Computed values

Calculations on an O atom (bonded to 1 In, 1 Ga and 1 Zn; 3.08 Å from the defect) at interstitial H (charge +1; as a hydroxyl; nearest metals Zn at 2.3 Å, Zn at 2.5 Å, Ga at 2.7 Å, Ga at 3.0 Å and In at 3.0 Å) in amorphous InGaZnO4 cooled from the melt at 270 K/ps with DFT (r2SCAN) (remark: not checked against measurements; a learned potential made the glass; without the cell's charged background, about 0.2 eV higher per unit of positive charge; with the core hole its sign may differ) yield an initial-state O 1s core-level shift (CLS) from the mean O binding energy in the defect-free film of -0.26 eV and an initial-state O 1s core-level shift (CLS) from the same atom's binding energy in the pristine structure of -0.02 eV.
Calculations on an O atom (bonded to 3 In and 1 Zn; 3.05 Å from the defect) at an O vacancy (charge +2; the missing O was bonded to 2 In and 1 Ga; nearest metals Ga at 2.2 Å, In at 2.3 Å, In at 2.4 Å, Zn at 3.0 Å and In at 3.0 Å) in amorphous phase of In-Ga-Zn-O with 4:1:1 cation stoichiometry with DFT (r2SCAN) (remark: not checked against measurements; a learned potential made the glass; includes a lasting rearrangement of the glass; without the cell's charged background, about 0.2 eV higher per unit of positive charge; with the core hole its sign may differ) yield an initial-state O 1s core-level shift (CLS) from the mean O binding energy in the defect-free film of 0.57 eV and an initial-state O 1s core-level shift (CLS) from the same atom's binding energy in the pristine structure of 0.24 eV.
Calculations on an O atom (bonded to 3 Ga; 3.74 Å from the defect) at interstitial H (charge -1; as H on metal; nearest metals Ga at 1.7 Å, Zn at 1.7 Å, Ga at 3.0 Å, Ga at 3.1 Å and Ga at 3.2 Å) in amorphous gallium zinc oxide with an atomic Ga:Zn ratio of 5:1 with DFT (r2SCAN) (remark: not checked against measurements; a learned potential made the glass; usually not the lowest form at this charge; includes a lasting rearrangement of the glass; without the cell's charged background, about 0.2 eV higher per unit of positive charge; with the core hole its sign may differ) yield an initial-state O 1s core-level shift (CLS) from the mean O binding energy in the defect-free film of -0.26 eV and an initial-state O 1s core-level shift (CLS) from the same atom's binding energy in the pristine structure of -0.03 eV.
With DFT (r2SCAN), we obtain for an O atom (bonded to 3 In and 1 Ga; 3.54 Å from the defect) at an O vacancy holding one H (charge +1; as H on metal; the missing O was bonded to 4 In; nearest metals In at 2.1 Å, In at 2.2 Å, In at 2.6 Å, In at 2.6 Å and In at 3.7 Å) in amorphous In-Ga-Zn oxide (In:Ga:Zn = 3:1:1) (remark: not checked against measurements; a learned potential made the glass; without the cell's charged background, about 0.2 eV higher per unit of positive charge; with the core hole its sign may differ) an initial-state O 1s core-level shift (CLS) from the mean O binding energy in the defect-free film of 0.25 eV and an initial-state O 1s core-level shift (CLS) from the same atom's binding energy in the pristine structure of 0.00 eV.
Calculations on an O atom (bonded to 4 In; 2.74 Å from the defect) at an O vacancy holding two H (charge +2; as one H on metal and a hydroxyl; the missing O was bonded to 4 In; nearest metals In at 2.0 Å, In at 2.3 Å, In at 2.4 Å, In at 2.9 Å and In at 4.0 Å) in a-In2O3 with DFT (r2SCAN) (remark: not checked against measurements; a learned potential made the glass; without the cell's charged background, about 0.2 eV higher per unit of positive charge; with the core hole its sign may differ) yield an initial-state O 1s core-level shift (CLS) from the mean O binding energy in the defect-free film of 0.93 eV and an initial-state O 1s core-level shift (CLS) from the same atom's binding energy in the pristine structure of 0.19 eV.
Calculations on an O atom (bonded to 1 Ga and 2 Zn; 2.79 Å from the defect) at an O vacancy holding two H (charge 0; as two H on metals; the missing O was bonded to 1 Ga and 3 Zn; nearest metals Ga at 1.8 Å, Zn at 2.1 Å, Zn at 2.2 Å, Zn at 3.1 Å and Zn at 3.2 Å) in amorphous gallium zinc oxide with an atomic Ga:Zn ratio of 1:2 with DFT (r2SCAN) (remark: not checked against measurements; a learned potential made the glass; includes a lasting rearrangement of the glass; with the core hole its sign may differ) yield an initial-state O 1s core-level shift (CLS) from the mean O binding energy in the defect-free film of -0.12 eV and an initial-state O 1s core-level shift (CLS) from the same atom's binding energy in the pristine structure of 0.21 eV.
Calculations on an O atom (bonded to 1 In, 1 Ga and 1 Zn; 2.83 Å from the defect) at an O vacancy with one H 3.8 Å away (charge -1; as H on metal; the missing O was bonded to 3 Ga; the metals nearest to the vacant site are Ga at 1.4 Å, In at 2.1 Å, Zn at 2.4 Å, Ga at 3.3 Å and Ga at 3.4 Å) in amorphous In-Ga-Zn oxide (In:Ga:Zn = 1:3:2) with DFT (r2SCAN) (remark: not checked against measurements; a learned potential made the glass; metals trap two of the electrons, and in HSE06 such forms are almost never as stable as charge +1; without the cell's charged background, about 0.2 eV higher per unit of positive charge; with the core hole its sign may differ) yield an initial-state O 1s core-level shift (CLS) from the mean O binding energy in the defect-free film of -0.37 eV and an initial-state O 1s core-level shift (CLS) from the same atom's binding energy in the pristine structure of -0.20 eV.
With DFT (r2SCAN), we obtain for an O atom (bonded to 3 Ga and 1 Zn; 2.52 Å from the defect) at an O vacancy (charge +2; the missing O was bonded to 2 Ga and 1 Zn; nearest metals Zn at 1.8 Å, Ga at 2.0 Å, Ga at 2.4 Å, Ga at 3.0 Å and Zn at 3.2 Å) in amorphous Ga-Zn oxide (Ga:Zn = 1:1) (remark: not checked against measurements; a learned potential made the glass; without the cell's charged background, about 0.2 eV higher per unit of positive charge; with the core hole its sign may differ) an initial-state O 1s core-level shift (CLS) from the mean O binding energy in the defect-free film of 0.02 eV and an initial-state O 1s core-level shift (CLS) from the same atom's binding energy in the pristine structure of 0.17 eV.